Simulation summary

With MACE-MPA-0 (machine-learned potential), we obtain for SnGe3 (P63mc) (+0.5% biaxial strain in the (0001) plane) an energy relative to the unstrained cell of 0.481 meV/atom and a mean in-plane stress, positive in tension of 0.581 GPa.

Calculations on L12 LaSn3 (uniaxially strained by +2.25% along [001], zero transverse strain) with LDA yield an energy relative to the unstrained cell of 3.680 meV/atom and a uniaxial stress, positive in tension of 1.896 GPa.

With PBEsol, we obtain for Hg5Se4Te (I-4m2) (+2% uniaxial strain along [001]) an energy relative to the unstrained cell of 0.816 meV/atom and a uniaxial stress, positive in tension of 0.452 GPa.

With PBE+D3(BJ), we obtain for high cristobalite (SiO2) (-1.2% uniaxial deformation along [001]) an energy relative to the unstrained cell of 0.578 meV/atom and a uniaxial stress, positive in tension of -0.866 GPa.